According to r²SCAN+rVV10, a C atom (in CH3O; bonded to 3 H and O) of reacted MeOH (split into CH3O (on Y) and H (on O)) on bare bixbyite Y2O3(111) (coverage 0.52 per nm²) (remark: other products may be lower) has a smallest bond length d(C–H) of 1.10 Å, a largest bond length d(C–H) of 1.11 Å, an internuclear distance of the carbon-oxygen bond of 1.40 Å and a height h above the top non-H atom of the adsorbate-free slab of 1.4 Å.

According to r²SCAN-D4/SMD//B3LYP-D4, H₃O⁺-assisted hydrolysis of Ti(OH)₃–OTi(OH)₃ (a cluster mimicking TiO₂) at the Ti–O bond in water (3 further explicit waters, etchant at 1 mol/L, hydrolysis) (remark: this method missed its lab check; the metal has fewer neighbors than in many solids, so may react far more easily than its film; the metal may hold too few waters; ωB97M-V's barriers on metals are below measured ones; forms with a further bridge, which can be much lower, were left out) has a ΔG‡ at 25 °C (maximum rise in G from the reactants or any prior minimum) of 49.5 kJ mol⁻¹ and a log10 k (Eyring, per bond, k in s⁻¹, 25 °C, 1 M etchant) of 4.1.

At the DFT (r2SCAN) level, an ordered alloy with C substituting for 1 of 8 In atoms in InP in No. 216 (neutral In7CP8 cell of symmetry R3m, in tension along [111], other stresses relaxed) (remark: the cell distorts with no load, and only one orientation of that was followed) shows a deformation energy ΔE at 1% strain in tension of 0.6 meV/atom, a deformation energy ΔE at 2.5% strain in tension of 3.9 meV/atom, a deformation energy ΔE at 5% strain in tension of 15.9 meV/atom, a deformation energy ΔE at 7.5% strain in tension of 35.3 meV/atom, a deformation energy ΔE at 10% strain in tension of 61.1 meV/atom and a deformation energy ΔE at 12.5% strain in tension of 92.2 meV/atom.

At the DFT (r2SCAN) level, interstitial H near the interfaces of the Si(001)/SiO₂/Hf₀.₅Zr₀.₅O₂ stack (2.3 Å into the amorphous Hf0.5Zr0.5O2 from interface 2, the first interface of SiO2 with Hf0.5Zr0.5O2, bonded to 1 O at charge +1, bonded to 2 Hf at charge -1, Fermi level at the VBM of Si, against H2 molecules) (remark: one site in one model; includes a wider rearrangement of the stack; the H stays a proton, with its electrons on the stack's own atoms; not checked against measurements) shows an E_f (q = 0) of 0.73 eV.

According to DFT (r2SCAN), the 14 O atoms (those within 4 Å of the defect) at an O vacancy holding one H (charge -1; as H on metal; the missing O was bonded to 2 Ga and 1 Zn; nearest metals Ga at 1.5 Å, Ga at 1.5 Å, Zn at 2.0 Å, Zn at 3.8 Å and In at 3.8 Å) in am-InGaZnO₄ (remark: not checked against measurements; a learned potential made the glass; metals trap two of the electrons, and in HSE06 such forms are almost never as stable as charge +1; without the cell's charged background, about 0.2 eV higher per unit of positive charge) has an initial-state ⟨EB(defect) − EB(no defect)⟩ for the O 1s level of the same atoms of -0.15 eV.

At the hybrid DFT (HSE06) level, Cd substituting for B (Cd_B) in Al₇BN₈ in No. 8 (an ordered alloy) (remark: a charge may not be stable; the carriers may be the host's own; the host's gap may be too narrow; not checked against measurements) shows a (-/3-) defect level above the top of the valence band of 5.04 eV and a (-/3-) defect level below the bottom of the conduction band of 0.01 eV.

At the hybrid DFT (HSE06) level, Ga_Al near the Al₂O₃/GaN(0001) interface (4.9 Å into the amorphous Al2O3 from interface 2, the N face, (000-1), of GaN against Al2O3, at a site bonded to 5 O, Fermi level at the VBM of GaN, against α-Ga and fcc Al) (remark: one site in one model; includes a wider rearrangement of the stack; a hybrid's energy for a metal is a doubtful reference; not checked against measurements) shows an E_f (q = -1) of 8.27 eV.

According to HSE06 on r²SCAN geometries, an In atom (bonded to 5 O; to 6 O without the defect; 2.13 Å from the defect) at an O vacancy (charge +2; the missing O was bonded to 4 In; nearest metals In at 2.1 Å, In at 2.2 Å, In at 2.5 Å, In at 2.6 Å and Zn at 3.4 Å) in amorphous phase of In-Ga-Zn-O with 10:1:1 cation stoichiometry (remark: such values missed their lab check, which had only other elements; a learned potential made the glass; the sign means little, as η is near 1) has a QCC C_Q for In-115 of 169 MHz.

At the ωB97X-D3(BJ) level, an intermediate of the gas-phase ligand exchange Ti(N(CH3)2)2Cl2 + SiH2Cl2 → Ti(N(CH3)2)Cl3 + SiH2ClN(CH3)2 (singlet, with both the old and the new bonds) shows a ΔS(298 K, 1 bar) relative to separated reactants of -203.7 J/(mol K) and a total Hirshfeld charge of the reactant 1 fragment of 0.13 e.

At the PBEsol on HSE06 geometries level, a native N interstitial complexed with Zr substituting for Al (Nᵢ–Zr_Al) in wurtzite AlN in No. 186 (charge +1, spin 1/2, about C1 symmetry, nucleus: Al with 4 N at 1.86 to 1.91 Å, 2.42 Å from the atom with the most spin) shows an aluminum-27 nuclear quadrupole coupling eQV_zz/h of 11.6 MHz and a ∫(ρ↑ − ρ↓) dV over the atom's Voronoi cell of 0.024 electrons.

According to r²SCAN with HSE06 band edges + a polaron self-interaction correction, Li on Sr's site in Aurivillius-phase SrBi2Ta2O9 in Cmc21 (remark: a charge may not be stable; the host's gap is unsure; the carriers probably lie mostly on the host's atoms; this method missed its lab check) has a (0/-) defect level above the top of the valence band of 0.84 eV and a (0/-) defect level below the bottom of the conduction band of 2.93 eV.

According to LAK on r²SCAN geometries, an O atom (bonded to 1 Ga and 3 Zn; 3.22 Å from the defect) at an O vacancy with one H 2.3 Å away (charge -1; as H on metal; the missing O was bonded to 1 Ga and 3 Zn; the metals nearest to the vacant site are Ga at 1.5 Å, Zn at 1.7 Å, Zn at 1.7 Å, Zn at 2.6 Å and In at 3.4 Å) in amorphous phase of In-Ga-Zn-O with 1:3:6 cation stoichiometry (remark: such values missed their lab check; a learned potential made the glass; metals trap two of the electrons, and in HSE06 such forms are almost never as stable as charge +1) has a C_Q(¹⁷O) of -1.95 MHz.

At the DFT (r2SCAN) level, a Ga atom (bonded to 4 O; 3.14 Å from the defect) at interstitial H (charge -1; as H on metal; nearest metals Ga at 1.6 Å, Ga at 1.8 Å, Ga at 2.9 Å, Ga at 3.1 Å and In at 3.2 Å) in amorphous In-Ga oxide (In:Ga = 1:2) (remark: not checked against measurements; a learned potential made the glass; usually not the lowest form at this charge; includes a lasting rearrangement of the glass; without the cell's charged background, about 0.2 eV higher per unit of positive charge; with the core hole its sign may differ) shows a Ga 1s XPS binding energy shift (initial-state approximation) referenced to the mean of all Ga sites in the defect-free film of -0.18 eV and a change in the atom's initial-state Ga 1s binding energy on introducing the defect of -0.02 eV.

According to ωB97M-V/SMD//B3LYP-D4, neutral Si–N hydrolysis of SiF₃-NHSi(OH)₃ (Si3N4 cluster model) in water (3 further explicit waters, in pure water, associative path) (remark: this method missed its lab check; ωB97M-V's Si-N barriers are far below those from measured etch rates) has a gas-phase electronic contribution to the activation free energy at 25 °C of -8.9 kJ mol⁻¹, a continuum solvation contribution to ΔG‡ at 25 °C of -25.0 kJ mol⁻¹, a ZPE correction to the activation free energy at 25 °C of 7.1 kJ mol⁻¹, a thermal enthalpy correction to ΔG‡ (excluding ZPE) at 25 °C of 0.7 kJ mol⁻¹ and an entropic barrier −TΔS‡ at 25 °C of 44.0 kJ mol⁻¹.

According to r²SCAN+rVV10, the reaction OH* + EtOH → OEt* + H2O (surface group's replacement) on α-cristobalite SiO2(101) with 4.9 single silanols per nm² (1.63 nm² cell) (remark: not checked against measurements) has an E_ads before reaction (negative = bound) of -0.89 eV, an overall reaction energy ΔE (isolated reactants → isolated products) of -0.04 eV, an E_rxn at the preferred site among those considered (non-interacting reactants to non-interacting products) of -0.12 eV, an energy of the adsorbed products relative to the separated reactants, prior to desorption of -0.84 eV and an energy change on desorption of the product molecule (adsorbed → gas) of 0.80 eV.

At the rev-vdW-DF2//r²SCAN+rVV10 level, the reaction H(surface) + HBr(g) → Br(surface) + H2(g) on 4H-SiC(0001̄) surface with every top-layer C capped by one H, after 6.1 H per nm² are exchanged for Br (0.98 nm² cell) (remark: r2SCAN+rVV10 missed its lab check on metals; on the hexagonally stacked one of this polytype's two terraces) shows a mean differential reaction energy over the range from zero to this coverage of 0.70 eV and an incremental reaction energy, averaged from 3.1 per nm² up to this coverage of 0.99 eV.

According to r²SCAN+rVV10//rev-vdW-DF2, CH₂C(CH)NH₂* → CH₂C(CH)NH* + H*, Al/Cu-terminated θ-CuAl₂(101) (remark: not checked against measurements; the surface itself rearranges; a pose that displaces a surface atom is lower) has a reaction energy with each species adsorbed separately of -0.18 eV.

According to PBEsol on rescaled r²SCAN geometries, a free-standing 0.87 nm thick (111) film of TiSi2 in Fddd (with a the shortest axis and c the longest, 14 atomic layers, both faces Si-terminated and cut 0.28 Å above the next Si layer, with 4.4 O atoms/nm² adsorbed in an ordered layer on the top face, 300 K, current along [1-10]) (remark: not checked against measurements; partly reconstructed from the ideal cut) has a ballistic conductance per unit width of 4.38 G₀/nm, a ballistic conductance normalised to cross-sectional area of 0.392 ×10¹⁵ S/m², a specific ballistic conductance (G/A) divided by its bulk value of 0.628 and a ratio of electrical conductivity to that of the bulk for a common constant relaxation time of 0.294.

At the harmonic transition-state theory on RPBE//rev-vdW-DF2 level, Hf(NH₃)I₂* → Hf(NH₂)I₂* + H* on Hf/N-terminated HfN(100) (remark: the barrier may be too low, as DFT didn't follow the whole path) shows a 200 °C forward rate constant, log10(k/s⁻¹) of 7.1, a 300 °C forward rate constant, log10(k/s⁻¹) of 8.0, a 400 °C forward rate constant, log10(k/s⁻¹) of 8.7 and a 300 °C reverse rate constant per site at unit coverages, log10(k/s⁻¹) of -2.5.

At the transition-state theory on r²SCAN+rVV10 level, the reaction Si-H* + Fe(iPr-amd)2 → Si-Fe(iPr-amd)* + HiPr-amd (ligand exchange on a hydrogen-ended surface; iPr-amd = N,N'-diisopropylacetamidinato) on H-passivated Si(100)-(2×1), each dimer atom bonded to one H (1.18 nm² cell) (remark: not checked against measurements; crowded by its periodic images; the products lie above the transition state) shows a lg(k/s⁻¹), adsorbed state → TS, at 100 °C of 5.2, a lg(k/s⁻¹), adsorbed state → TS, at 200 °C of 6.8, a lg(k/s⁻¹), adsorbed state → TS, at 300 °C of 7.8 and a lg(k/s⁻¹), adsorbed state → TS, at 400 °C of 8.5.

According to RPBE//rev-vdW-DF2, the elementary step CH₃OH(ad) → CH₂OH(ad) + H(ad) on acac-modified Rh(111) (ligand density 1.3 nm⁻²) (1.57 nm² cell, acac: acetylacetonate) has an Ea from the adsorbed reactant of 0.92 eV and a reverse Ea relative to isolated adsorbed products of 0.71 eV.

At the DFT (r2SCAN) level, a single layer of NbOI₂-type NbOI₂ (at +2% strain along the halogen-bridged axis with the other axis held, relaxed from a polar start) (remark: not checked against measurements) shows an absolute VBM position (referenced to the vacuum above) of -5.497 eV and a CB edge position vs. top vacuum level of -4.388 eV.

At the LAK on r²SCAN geometries level, an O atom (bonded to 2 In and 2 Zn at 1.93 to 2.24 Å) in amorphous InZnO_x (In/Zn = 1/5) (defect-free, quenched sample 4) (remark: such values missed their lab check; a learned potential made the glass; the sign means little, as η is near 1) shows a C_Q(¹⁷O) of -2.94 MHz.

According to DFT (r2SCAN), the F_N substitutional defect near the Si₃N₄/GaN interface, polar-face model (6.1 Å into the GaN from interface 1, the Ga face, (0001), of GaN against Si3N4) (remark: one site in one model; a metastable level in HSE06; the same calculation in HSE06 missed its lab check) has an Et − Ev (+2/+1), GaN of 2.28 eV and an Et − Ev (+1/0), GaN of 1.76 eV.

According to PBEsol on r²SCAN geometries, an interstitial Sn solute atom in amorphous Si:H with c_H = 10 at.% (mean over cells' lowest sites) (remark: not checked against measurements; a learned potential made the glass; this method may prefer other sites; a charge between them is left out, as it didn't stay on the guest) has a (2+/0) defect level above the top of the valence band of 0.23 eV.

According to LAK with a full core hole on r²SCAN geometries, an O atom (neighbours Ga at 1.98 Å (which has 4 O), Zn at 2.11 Å (4 O), In at 2.12 Å (5 O), Ga at 2.22 Å (5 O); 2.39 Å from the defect) at an O vacancy (charge 0; the missing O was bonded to 3 In and 1 Ga; nearest metals In at 1.5 Å, Ga at 1.8 Å, In at 2.3 Å, In at 2.4 Å and Zn at 3.0 Å) in amorphous phase of In-Ga-Zn-O with 3:1:2 cation stoichiometry (1 eV broadening, energy scale calibrated to ZnO's measured peak) (remark: not checked against measurements; a learned potential made the glass; it may ionize in a larger cell) has a maximum cross-section σ_max of the 1st of 3 O K-edge absorption peaks of 0.81 Mb, an O K-edge XAS intensity at the top of peak 2 of 3 (as a cross section) of 0.74 Mb and an O K-edge XAS peak height (absolute cross section, 3rd of 3 peaks) of 0.49 Mb.

At the r²SCAN+rVV10 level, a lone Bi ad-atom directly on GaAs(110), with no layer in between (unreacted with the surface) (remark: this method missed its lab check) shows an energy released on adsorbing a free atom from vacuum (positive if exothermic) of 1.77 eV.

According to DD-r²SCAN, Al substituting for Ti (Al_Ti) in rutile TiO₂ in No. 136 (net spin 2 μB at charge +1 and 1 μB at charge 0) (remark: depends on the cell's size; the host also self-traps holes; such values missed their lab check) has a vertical valence-band-to-defect transition energy, initial charge +1 of 1.81 eV.

According to RPBE on rescaled r²SCAN geometries, a suspended (111)-oriented film, 0.71 nm in thickness, of Al₃Sc in No. 221 (3 atomic layers, with 3.5 N atoms/nm² adsorbed in an ordered layer on the top face, 300 K, current along [10-1]) (remark: not checked against measurements) has a ballistic Landauer conductance per unit width at μ − EF = +0.2 eV of 3.12 G₀/nm.

According to RPBE on r²SCAN+rVV10 geometries, (001)-oriented polar orthorhombic HfO₂ (space group Pca2_1) between short-circuited (110)-oriented tungsten electrodes (8 cation planes thick, bcc W strained to fit the film, abrupt single-domain model, polarization counted from cubic fluorite, with 1/2 O added and 1/2 H added for each outermost cation at its top interface) (remark: not checked against measurements) has a polarisation-induced change in mean electron barrier Δφn (both interfaces, up state minus down state) of -0.24 eV and a ΔE (Pup state minus P_down state) of 0.13 J m-2.

At the HSE06-D3(BJ)//r²SCAN+rVV10 level, the etch step *Al + *OH + HCl(g) → *Al-Cl + H2O(g) (HCl turning OH into H2O; once the site has reacted with 1 HCl) on bare (11̄02) surface of α-Al₂O₃ (1.22 nm² cell) (remark: not checked against measurements; includes a rearrangement after desorption) shows an energy required to desorb the volatile reaction product of 1.26 eV.

At the r²SCAN+rVV10 level, a 6-atom Co cluster on bare α-MoO3(010) (lowest form found, unreacted with the surface) (remark: this method missed its lab check; an atom lies within the surface; may include a change of the surface itself; includes the cost of raising sunken adatoms to the surface; the flat form isn't level) shows a dissociation energy for loss of one atom as an isolated adatom of -1.16 eV.